Computed values

compound & symmetry & functional & DOS at the Fermi level [per eV per atom] \\
\hline
LaMgSr2 & P4mm, No. 99 & r2SCAN & 0.78 \\